First-principles data

Cu1 Rh1 [I41/amd], neutral antisite rhodium on the copper sublattice (Rh(Cu)), cell size N_atoms = 32; BEEF-vdW; density of states within about 0.4 eV of the Fermi energy 1.185 states/eV per atom
Bi4As2S3 [P-3m1], Ge substituting for As, 1 in 8; PET-MAD-S 1.6+D3(BJ) (machine-learned potential); ΔE_sub 1.1 eV
TaWS4 [Pmma]; r2SCAN+rVV10; enthalpy of formation -1.1 eV per atom
Li2BaSiSSe3 [Cm], Sb substituting for Se (site 1 of 2), 1 in 12; SOGGA; net spin magnetic moment per cell 0.998 μ_B; largest on-site spin moment 0.242 μ_B